Calculated properties

1. Co2Al2SiGe in Imma: HSE06 (remark: doubtful: the cells may be in different spin or electronic states, so their differences needn't come from the stated change) E_mix (ref. CoAlGe and CoAlSi, both P4/nmm) -26.48 meV/atom